Calculated properties

MnGeS3 in P21/c was studied in r2SCAN+rVV10, where its layer thickness between outermost atomic planes equals 7.94 Å, its bulk interlayer spacing equals 8.55 Å and its nearest atom-pair distance across the interlayer gap equals 3.58 Å.

Within r2SCAN+rVV10, Ti5S8 (titanium sulfide) in Cm is found to have a layer thickness between outermost atomic planes of 8.66 Å, a monolayer strain on release from the crystal of 0.0 %, a bulk interlayer spacing of 11.61 Å and a nearest atom-pair distance across the interlayer gap of 3.56 Å.

Ga2AlTe3 (gallium aluminum telluride) in C2/m was studied in r2SCAN+rVV10, where its layer thickness between outermost atomic planes equals 5.51 Å, its bulk interlayer spacing equals 7.71 Å and its nearest atom-pair distance across the interlayer gap equals 4.05 Å.

Within r2SCAN+rVV10, Hf2CBi2 in R-3m is found to have a layer thickness between outermost atomic planes of 7.36 Å, a monolayer strain on release from the crystal of 0.0 %, a bulk interlayer spacing of 11.16 Å and a nearest atom-pair distance across the interlayer gap of 4.26 Å.

Ti3TaS8 in R-3m was studied in r2SCAN+rVV10, where its layer thickness between outermost atomic planes equals 2.89 Å, its monolayer strain on release from the crystal equals 0.0 %, its bulk interlayer spacing equals 5.95 Å and its nearest atom-pair distance across the interlayer gap equals 3.62 Å.

C8H10FeO4 in P-1 was studied in r2SCAN+rVV10, where its layer thickness between outermost atomic planes equals 12.22 Å, its bulk interlayer spacing equals 12.54 Å and its nearest atom-pair distance across the interlayer gap equals 2.26 Å.

Within r2SCAN+rVV10, Ca2CoIr in R3m is found to have a layer thickness between outermost atomic planes of 3.71 Å, a monolayer strain on release from the crystal of 0.9 %, a bulk interlayer spacing of 7.42 Å and a nearest atom-pair distance across the interlayer gap of 4.23 Å.

NaH4I in Immm was studied in r2SCAN+rVV10 (remark: The exfoliation energy lies outside the usual range, so it may be wrong), where its layer thickness between outermost atomic planes equals 5.16 Å, its bulk interlayer spacing equals 6.42 Å and its nearest atom-pair distance across the interlayer gap equals 2.95 Å.

Within r2SCAN+rVV10, Al(SH)S in Cmc21 is found to have a layer thickness between outermost atomic planes of 6.02 Å, a bulk interlayer spacing of 8.27 Å and a nearest atom-pair distance across the interlayer gap of 2.82 Å.

C14H10MnN6Ni in C2/m was studied in r2SCAN+rVV10, where its layer thickness between outermost atomic planes equals 11.04 Å, its bulk interlayer spacing equals 7.38 Å and its nearest atom-pair distance across the interlayer gap equals 2.38 Å.

Within r2SCAN+rVV10, RaB2H6 in R3m is found to have a layer thickness between outermost atomic planes of 2.80 Å, a monolayer strain on release from the crystal of -1.4 %, a bulk interlayer spacing of 4.69 Å and a nearest atom-pair distance across the interlayer gap of 2.48 Å.

Within r2SCAN+rVV10, AgPSe3F6 in C2/m is found to have a layer thickness between outermost atomic planes of 7.36 Å, a bulk interlayer spacing of 7.49 Å and a nearest atom-pair distance across the interlayer gap of 2.79 Å.

Within r2SCAN+rVV10, Nb2PtSe6 (niobium platinum selenide) in C2/m is found to have a layer thickness between outermost atomic planes of 3.90 Å, a bulk interlayer spacing of 6.22 Å and a nearest atom-pair distance across the interlayer gap of 3.51 Å.

ScInSnF6 (scandium indium tin fluoride) in P3m1 was studied in r2SCAN+rVV10, where its layer thickness between outermost atomic planes equals 3.62 Å, its monolayer strain on release from the crystal equals -0.6 %, its bulk interlayer spacing equals 4.81 Å and its nearest atom-pair distance across the interlayer gap equals 3.19 Å.

CaTi8Se16 (calcium titanium selenide) in P-3m1 was studied in r2SCAN+rVV10, where its layer thickness between outermost atomic planes equals 10.12 Å, its monolayer strain on release from the crystal equals 0.0 %, its bulk interlayer spacing equals 13.10 Å and its nearest atom-pair distance across the interlayer gap equals 3.63 Å.

Si2Te3 in P-31m was studied in r2SCAN+rVV10, where its layer thickness between outermost atomic planes equals 3.63 Å, its monolayer strain on release from the crystal equals -0.2 %, its bulk interlayer spacing equals 7.11 Å and its nearest atom-pair distance across the interlayer gap equals 3.97 Å.